First-principles data

[ωB97X-D3(BJ)] gas-phase ligand exchange SiHCl3 + Al(N(CH3)2)3 → SiHCl2N(CH3)2 + Al(N(CH3)2)2Cl: interatomic distance R(Si-N) of the newly created bond in the first product = 1.69 angstrom, MBO of the newly formed Si–N bond in product 1 = 1.24, Hirshfeld charge q(Si) in the first product = 0.37 e, length of the new aluminum–chlorine bond in the second reaction product = 2.10 angstrom, Mayer bond order of the new Al-Cl bond in the second product = 1.13, Hirshfeld (stockholder) charge on the second product's Al atom = 0.57 e
[B3LYP-D4/C-PCM] third transition state in the aqueous cleavage of the Si-N bond of Si(OPO(OH)2)(OH)2-NHSiH3 (a cluster model of nitride in phosphoric acid) by water, 3 further explicit waters, in pure water, associative path; at this point: Si-N breaks: d(Si–N) for the bond to the leaving group = 2.552 angstrom, magnitude of the unstable-mode frequency = 120 cm^-1
[B3LYP-D4/C-PCM] first transition state in the aqueous cleavage of the Si-N bond of Si(NH2)3-N(SiH3)2 (a cluster model of silicon nitride) by NH2OH (by its O), 3 further explicit waters, etchant at 1 mol/L, associative path; at this point: Si-O forms: d(Si–N) for the bond to the leaving group = 1.751 angstrom, magnitude of the unstable-mode frequency = 83 cm^-1, length of the forming Si–O bond = 2.687 angstrom, angle between the forming bond and the leaving-group bond = 173 °
[B3LYP-D4/C-PCM] intermediate in the aqueous cleavage of the Si-N bond of Si(NH2)2-NH in the ring Si(NH2)2NH(SiH2NH) (a cluster model of silicon nitride) by OH⁻, 3 further explicit waters, etchant at 1 mol/L, associative path; at this point: adduct: d(Si–N) for the bond to the leaving group = 1.782 angstrom, Si-O bond length (entering group) = 1.780 angstrom, ∠(new bond, bond to LG) = 94 °
[B3LYP-D4/C-PCM] TS2 for Si–N bond cleavage in Si(CH2SiH3)(OH)2-NHSiH3 (SiCN cluster model) by aqueous OH⁻, 3 further explicit waters, etchant at 1 mol/L, associative path; at this point: Si-N breaks and H transfer: d(Si–N) for the bond to the leaving group = 1.981 angstrom, magnitude of the unstable-mode frequency = 1094 cm^-1
[B3LYP-D4/C-PCM] sixth transition state in the aqueous cleavage of the Si-N bond of Si(NH2)3-NHSiH3 (a cluster model of silicon nitride) by HF with H3O⁺, 3 further explicit waters, etchant at 1 mol/L, its parts already together, associative path; at this point: Si-N breaks: d(Si–N) for the bond to the leaving group = 2.707 angstrom, magnitude of the unstable-mode frequency = 106 cm^-1
[B3LYP-D4/C-PCM] third transition state in the aqueous cleavage of the Si-N bond of Si(OH)-NH at a corner of the cage Si4(NH)6, whose other corners bear H (a cluster model of silicon nitride) by F⁻, 3 further explicit waters, etchant at 1 mol/L, associative path; at this point: Si-N breaks: d(Si–N) for the bond to the leaving group = 2.387 angstrom, magnitude of the unstable-mode frequency = 128 cm^-1
[B3LYP-D4/C-PCM] the first intermediate in the aqueous cleavage of the Si-N bond of Si(NH2)3-NHSiH3 (a cluster model of silicon nitride) by water (helped by H2PO4⁻), 3 further explicit waters, etchant at 1 mol/L, associative path; at this point: adduct: d(Si–N) for the bond to the leaving group = 1.739 angstrom, Si-O bond length (entering group) = 1.857 angstrom, ∠(new bond, bond to LG) = 90 °